Relaxed structures from a DFT study of C2 adsorbed on Ir(100)

They can include metastable forms and reference structures, such as a clean host or a free molecule. Learned potentials proposed many of the starting structures, and made any amorphous part.

A slab (C2Ir80), relaxed in rev-vdW-DF2 with the first 48 atoms held:
82
Lattice="10.9144 0 0 0 10.9144 0 0 0 22.5" pbc="T T F"
Ir 0 0 6
Ir 2.729 0 6
Ir 5.457 0 6
Ir 8.186 0 6
Ir 0 2.729 6
Ir 2.729 2.729 6
Ir 5.457 2.729 6
Ir 8.186 2.729 6
Ir 0 5.457 6
Ir 2.729 5.457 6
Ir 5.457 5.457 6
Ir 8.186 5.457 6
Ir 0 8.186 6
Ir 2.729 8.186 6
Ir 5.457 8.186 6
Ir 8.186 8.186 6
Ir 1.364 1.364 7.929
Ir 4.093 1.364 7.929
Ir 6.822 1.364 7.929
Ir 9.55 1.364 7.929
Ir 1.364 4.093 7.929
Ir 4.093 4.093 7.929
Ir 6.822 4.093 7.929
Ir 9.55 4.093 7.929
Ir 1.364 6.822 7.929
Ir 4.093 6.822 7.929
Ir 6.822 6.822 7.929
Ir 9.55 6.822 7.929
Ir 1.364 9.55 7.929
Ir 4.093 9.55 7.929
Ir 6.822 9.55 7.929
Ir 9.55 9.55 7.929
Ir 0 0 9.859
Ir 2.729 0 9.859
Ir 5.457 0 9.859
Ir 8.186 0 9.859
Ir 0 2.729 9.859
Ir 2.729 2.729 9.859
Ir 5.457 2.729 9.859
Ir 8.186 2.729 9.859
Ir 0 5.457 9.859
Ir 2.729 5.457 9.859
Ir 5.457 5.457 9.859
Ir 8.186 5.457 9.859
Ir 0 8.186 9.859
Ir 2.729 8.186 9.859
Ir 5.457 8.186 9.859
Ir 8.186 8.186 9.859
Ir 1.37 1.364 11.803
Ir 4.092 1.364 11.809
Ir 6.815 1.364 11.803
Ir 9.549 1.364 11.818
Ir 1.374 4.085 11.794
Ir 4.092 4.1 11.816
Ir 6.811 4.084 11.793
Ir 9.55 4.082 11.815
Ir 1.356 6.822 11.84
Ir 4.093 6.822 11.833
Ir 6.83 6.822 11.838
Ir 9.549 6.822 11.832
Ir 4.092 9.543 11.816
Ir 1.373 9.558 11.793
Ir 6.811 9.559 11.794
Ir 9.55 9.561 11.815
Ir 0.013 0.01 13.63
Ir 2.73 0.003 13.633
Ir 5.455 0.004 13.633
Ir 8.172 0.01 13.63
Ir 0.014 2.719 13.63
Ir 2.731 2.725 13.633
Ir 5.455 2.725 13.633
Ir 8.172 2.719 13.63
Ir 2.728 5.447 13.64
Ir 5.46 5.446 13.639
Ir 2.727 8.197 13.64
Ir 5.46 8.197 13.639
Ir 0.044 5.404 13.765
Ir 8.139 5.403 13.766
Ir 0.046 8.239 13.766
Ir 8.14 8.24 13.765
C 9.549 6.125 14.941
C 9.55 7.519 14.941

A slab (C2Ir80), relaxed in rev-vdW-DF2 with the first 48 atoms held:
82
Lattice="10.9144 0 0 0 10.9144 0 0 0 22.5" pbc="T T F"
Ir 0 0 6
Ir 2.729 0 6
Ir 5.457 0 6
Ir 8.186 0 6
Ir 0 2.729 6
Ir 2.729 2.729 6
Ir 5.457 2.729 6
Ir 8.186 2.729 6
Ir 0 5.457 6
Ir 2.729 5.457 6
Ir 5.457 5.457 6
Ir 8.186 5.457 6
Ir 0 8.186 6
Ir 2.729 8.186 6
Ir 5.457 8.186 6
Ir 8.186 8.186 6
Ir 1.364 1.364 7.929
Ir 4.093 1.364 7.929
Ir 6.822 1.364 7.929
Ir 9.55 1.364 7.929
Ir 1.364 4.093 7.929
Ir 4.093 4.093 7.929
Ir 6.822 4.093 7.929
Ir 9.55 4.093 7.929
Ir 1.364 6.822 7.929
Ir 4.093 6.822 7.929
Ir 6.822 6.822 7.929
Ir 9.55 6.822 7.929
Ir 1.364 9.55 7.929
Ir 4.093 9.55 7.929
Ir 6.822 9.55 7.929
Ir 9.55 9.55 7.929
Ir 0 0 9.859
Ir 2.729 0 9.859
Ir 5.457 0 9.859
Ir 8.186 0 9.859
Ir 0 2.729 9.859
Ir 2.729 2.729 9.859
Ir 5.457 2.729 9.859
Ir 8.186 2.729 9.859
Ir 0 5.457 9.859
Ir 2.729 5.457 9.859
Ir 5.457 5.457 9.859
Ir 8.186 5.457 9.859
Ir 0 8.186 9.859
Ir 2.729 8.186 9.859
Ir 5.457 8.186 9.859
Ir 8.186 8.186 9.859
Ir 1.377 1.361 11.807
Ir 4.112 1.383 11.833
Ir 6.834 1.367 11.824
Ir 9.56 1.354 11.793
Ir 1.365 4.093 11.813
Ir 4.096 4.105 11.825
Ir 6.822 4.093 11.801
Ir 9.547 4.081 11.825
Ir 1.352 6.825 11.807
Ir 4.083 6.832 11.793
Ir 6.81 6.818 11.825
Ir 9.531 6.803 11.833
Ir 9.553 9.538 11.807
Ir 1.364 9.55 11.806
Ir 4.09 9.562 11.807
Ir 6.822 9.55 11.813
Ir 2.733 0.004 13.634
Ir 5.461 0.007 13.633
Ir 0.04 2.715 13.629
Ir 2.736 2.732 13.633
Ir 2.689 5.47 13.629
Ir 10.908 5.453 13.633
Ir 2.714 8.201 13.631
Ir 5.444 8.226 13.629
Ir 8.182 8.179 13.632
Ir 10.911 8.182 13.634
Ir 0.015 10.9 13.631
Ir 8.199 10.874 13.629
Ir 5.489 2.76 13.721
Ir 8.155 5.426 13.721
Ir 8.349 2.565 13.799
Ir 5.293 5.622 13.8
C 7.289 3.62 14.962
C 6.352 4.566 14.963
